{"formula": "tetragonal Pt8Si3", "sg": "I4/mcm, No. 140", "xc": "r²SCAN", "density [g/cm³]": 16.76, "cohesive energy [eV/atom]": 5.96, "states at Fermi level [per eV per atom]": 0.067}
{"formula": "orthorhombic Cs4Sb2O5", "sg": "Amm2, No. 38", "xc": "r²SCAN", "density [g/cm³]": 4.57, "energy above competing phases [meV/atom]": 51, "cohesive energy [eV/atom]": 3.60}
{"formula": "rhombohedral MgBe2N2", "sg": "R-3m, No. 166", "xc": "HSE06+D3", "formation energy [eV/atom]": -0.9}
{"formula": "monoclinic PON", "sg": "Cc, No. 9", "xc": "r²SCAN", "density [g/cm³]": 2.69, "energy above competing phases [meV/atom]": -53, "cohesive energy [eV/atom]": 4.95}
{"formula": "triclinic PbLaSnF7", "sg": "P1, No. 1", "case": "no spin", "xc": "r²SCAN", "computed band gap [eV]": 3.9}
{"formula": "In2O3: In2O3 with 1 Ga, 1 O and 1 H added, and 1 In removed, in charge state +1, structure 15006e", "xc": "PBEsol", "energy from the start [eV]": 0.10}
{"formula": "RbBaBiF6", "sg": "Cm", "xc": "r²SCAN", "density [g/cm³]": 5.40, "cohesive energy [eV/atom]": 4.38}
{"formula": "monoclinic CsInS3", "sg": "P2_1/c, No. 14", "xc": "HSE", "computed least direct gap [eV]": 3.24}
{"formula": "ZnIn2Ga2O7", "sg": "P-6m2", "xc": "r²SCAN", "computed band gap [eV]": 1.8, "expt.": "ZnIn2Ga2O7 (amorphous): band gap = 3.3 eV (film, nominal composition from sputtering target)"}
{"formula": "monoclinic MgZn2(CO3)3", "sg": "C2/c, No. 15", "xc": "r2SCAN+rVV10", "formation energy [eV/atom]": -1.8}
{"formula": "monoclinic double perovskite Sr2YNbO6", "xc": "r²SCAN", "net magnetic moment [μB/atom]": 0.0}
{"formula": "Rh-on-Rh(100) growth (substrate temperature 750 K, deposition rate 10 ML/s)", "xc": "PBE hop and exchange barriers with kinetic Monte Carlo", "atoms swapped into the seed [%]": 0.0}
{"formula": "orthorhombic NiSi2", "sg": "Pnnm, No. 58", "xc": "r²SCAN", "shear modulus [GPa]": 70, "Young's modulus [GPa]": 181}
{"formula": "ZnAl2O(BO3)2", "sg": "R32", "xc": "HSE", "computed band gap [eV]": 6.0}
{"formula": "orthorhombic BaLu2O4", "sg": "Pnma, No. 62", "xc": "r²SCAN", "formation energy [eV/atom]": -3.6}
{"formula": "rhombohedral Mg2ScSbO6", "sg": "R3, No. 146", "xc": "r²SCAN", "formation energy [eV/atom]": -2.7}